DFT results

compound	symmetry	theory	remark	result	experiment
YbAg	Pm-3m	GGA-PBE	-	density 9.47 g/cm³; energy above competing phases -24 meV/atom; cohesive energy 2.45 eV/atom; states at Fermi level 1.11 per eV per atom	density = 9.36 g/cm³ (high-temperature form, CsCl type, X-ray density, X-ray diffraction)
TiGe2O6	P-31m	r²SCAN	-	net moment 0.00 μB/atom	-
ScMg2NbC	P3m1	r²SCAN	-	net moment 0.00 μB/atom	-
Be2Al2S5	C2	PBEsol, harmonic	-	lowest optical phonon at Γ (negative if imaginary) by PBEsol 149 cm⁻¹; highest phonon at Γ without the LO shift by PBEsol 590 cm⁻¹; lowest phonon among the waves that double the cell (negative if imaginary) by PBEsol 89 cm⁻¹; top of the phonon spectrum by PBEsol 622 cm⁻¹; mean phonon frequency by PBEsol 328 cm⁻¹; ratio of the lowest phonon gap's upper edge to its lower (1 if there is no gap) by PBEsol 1.12	-
NaBaGe2	Pnma	r2SCAN+rVV10	-	net moment 0.00 μB/atom	-
NbB2	I41/amd	PBEsol, fully quasi-harmonic	-	mean linear thermal expansion at 300 K in the full quasi-harmonic approximation by PBEsol 5.9 10⁻⁶/K	NbB2 (P6/mmm): linear thermal expansion coefficient = 8 10⁻⁶/K
Ba2PdAl7	P4mm	r²SCAN	-	net moment 0.00 μB/atom	-
Na2Sr2PbO5	C2/m	r²SCAN	-	calculated band gap 2.06 eV	-
Bi4Re2O13	P2_1	r2SCAN+rVV10	without LO-TO splitting	top optical phonon 992 cm-1	-
HoRu2Si2	I4/mmm	r²SCAN	-	energy of formation -0.97 eV/atom	-
ordered Ge2TeI0.5Br1.5	R3m	r2SCAN+rVV10	-	energy of formation -0.27 eV/atom	-
ZnSnTe5	I-4	r2SCAN+rVV10	-	energy of formation -0.20 eV/atom	-
Li2Br3O2(ClO2)	P-1	HSE	-	calculated least direct gap 3.09 eV	-
InTe	R-3m	HSE	-	energy of formation -0.46 eV/atom	InTe (I4/mcm): formation enthalpy = -17.2 kcal/mol (298 K)
La2ZnSnO6	R-3	r²SCAN	-	energy of formation -2.76 eV/atom	-
As8O11	P1	an independent-particle absorption spectrum (r2SCAN, shifted to G0W0's gap)	-	birefringence at 230 nm 0.728; refractive index at 230 nm 1.91; calculated height of the onset of absorption above the band gap 0.20 eV	-